Compound, Space group, Method, Heat of formation [eV atom⁻¹]
HfTiGe₂, P2/m, DFT-r2SCAN, -0.5